First-principles data

## niobium dioxide bromide (space group No. 40)
HSE06 results
computed band gap: 2.59 eV

## SrAsH (space group No. 160)
HSE06 results
computed band gap: 1.33 eV

## yttrium oxycyanamide (space group No. 164)
HSE06 results
computed band gap: 5.23 eV

## InI (space group Pm-3m), no spin
r2SCAN+rVV10 results
computed band gap: 0.91 eV